DFT results

PBEsol on r2SCAN geometries predicts that slip by 1/6[11-2] on (111) in CdTe (F-43m) (in the glide set, with 2×10²⁰ free holes per cm³) (remark: not checked against measurements) has an unstable stacking fault energy γ_usf with relaxation only normal to the slip plane of 509 mJ/m² and a γ-surface energy at the full slip vector, atoms relaxed only perpendicular to the slip plane of 11.5 mJ/m².
LDA on r2SCAN geometries gives shear displacement of 1/6[112̄] across the (111) slip plane in zinc(II) selenide (F4̄3m, No. 216) (in the glide set, with 10×10²⁰ free electrons per cm³) (remark: not checked against measurements) an unstable stacking fault energy γ_usf with relaxation only normal to the slip plane of 809 mJ/m² and a γ-surface energy at the full slip vector, atoms relaxed only perpendicular to the slip plane of 33.0 mJ/m².
r2SCAN predicts that slip by [1-10] on (001) in NbAs (I41md) (between atomic planes 1.97 Å apart) (remark: not checked against measurements) has an unstable stacking fault energy γ_usf with relaxation only normal to the slip plane of 1512 mJ/m², a fractional slip displacement at the energy maximum, relaxed only along the plane normal of 0.25 and a maximum restoring stress, relaxation along the plane normal only of 19.61 GPa.
PBEsol on r2SCAN geometries predicts that shear displacement of 1/2[110] across the (001) slip plane in lead(II) telluride (Fm3̄m, No. 225) (between atomic planes 3.27 Å apart) (remark: not checked against measurements) has an unstable stacking fault energy γ_usf with relaxation only normal to the slip plane of 333 mJ/m².
LDA on r2SCAN geometries gives shear displacement of 1/6[112̄] across the (111) slip plane in indium(III) phosphide (F4̄3m, No. 216) (in the glide set, under 3% tensile strain along the plane's normal, counting the work against that constant stress) (remark: not checked against measurements) an unstable stacking fault energy γ_usf with relaxation only normal to the slip plane of 1063 mJ/m² and a γ-surface energy at the full slip vector, atoms relaxed only perpendicular to the slip plane of 23.3 mJ/m².
RPBE on r2SCAN geometries gives slip by [1-10] on (001) in TaP (I41md) (between atomic planes 1.90 Å apart) (remark: not checked against measurements) an unstable stacking fault energy γ_usf with relaxation only normal to the slip plane of 1722 mJ/m².
PBEsol on r2SCAN geometries predicts that shear displacement by [100] across the (010) plane in nickel monosilicide (Pnma, No. 62) (between atomic planes 1.67 Å apart, axes b < a < c) (remark: not checked against measurements) has an unstable stacking fault energy γ_usf with relaxation only normal to the slip plane of 1836 mJ/m².
r2SCAN gives shear displacement of 1/2[11̄0] across the (111) slip plane in scandium trialuminide (Pm3̄m, No. 221) (between atomic planes 2.29 Å apart, under 3% compressive strain along the plane's normal, counting the work against that constant stress) (remark: not checked against measurements) an unstable stacking fault energy γ_usf with in-plane relaxation also allowed of 860 mJ/m² and a u_max/u_slip on the γ-line, relaxed both normal to the plane and sideways of 0.76.
r2SCAN gives shear displacement of 1/2[11̄0] across the (111) slip plane in elemental silver (Fm3̄m, No. 225) (remark: not checked against measurements) an unstable stacking fault energy γ_usf with relaxation only normal to the slip plane of 308 mJ/m², a fractional slip displacement at the energy maximum, relaxed only along the plane normal of 0.5 and a maximum restoring stress, relaxation along the plane normal only of 3.43 GPa.
HSE06 on r2SCAN geometries predicts that shear displacement of 1/2[11̄0] across the (110) slip plane in cadmium(II) sulfide (F4̄3m, No. 216) (remark: not checked against measurements) has an unstable stacking fault energy γ_usf with relaxation only normal to the slip plane of 722 mJ/m².
r2SCAN predicts that shear displacement by [100] across the (001) plane in nickel disilicide (Fm3̄m, No. 225) (between atomic planes 1.31 Å apart, under 2% tensile biaxial strain in the plane) (remark: not checked against measurements) has an unstable stacking fault energy γ_usf with relaxation only normal to the slip plane of 1667 mJ/m², a fractional slip displacement at the energy maximum, relaxed only along the plane normal of 0.38 and a maximum restoring stress, relaxation along the plane normal only of 16.91 GPa.
LDA on r2SCAN geometries predicts that shear displacement of 1/2[11̄0] across the (111) slip plane in germanium (Fd3̄m, No. 227) (in the shuffle set, under 2% compressive biaxial strain in the plane) (remark: not checked against measurements) has an unstable stacking fault energy γ_usf with in-plane relaxation also allowed of 1046 mJ/m².
PBEsol on r2SCAN geometries predicts that shear displacement of 1/3[1̄21̄0] across the (101̄0) slip plane in aluminum nitride (P6₃mc, No. 186) (between atomic planes 0.90 Å apart, between its closer planes) (remark: not checked against measurements) has an unstable stacking fault energy γ_usf with relaxation only normal to the slip plane of 4043 mJ/m².
r2SCAN gives shear displacement of 1/6[112̄] across the (111) slip plane in palladium (Fm3̄m, No. 225) (beside an intrinsic fault, as in twinning) (remark: not checked against measurements) an unstable stacking fault energy γ_usf relative to the perfect crystal, relaxed only along the fault normal of 294 mJ/m², a fractional slip displacement at the energy maximum, relaxed only along the plane normal of 0.5, a maximum restoring stress, relaxation along the plane normal only of 2.75 GPa and a total fault energy after complete slip with respect to the perfect lattice (normal relaxation only) of 157 mJ/m².
r2SCAN predicts that shear displacement of 1/3[1̄1̄23] across the (112̄2) slip plane in cadmium selenide (P6₃mc, No. 186) (between atomic planes 1.39 Å apart) (remark: not checked against measurements) has an unstable stacking fault energy γ_usf with in-plane relaxation also allowed of 779 mJ/m² and a u_max/u_slip on the γ-line, relaxed both normal to the plane and sideways of 0.73.
LDA on r2SCAN geometries predicts that shear displacement of 1/3[1̄21̄0] across the (101̄0) slip plane in gallium(III) nitride (P6₃mc, No. 186) (between atomic planes 1.83 Å apart, under 2% compressive biaxial strain in the plane) (remark: not checked against measurements) has an unstable stacking fault energy γ_usf with relaxation only normal to the slip plane of 2313 mJ/m².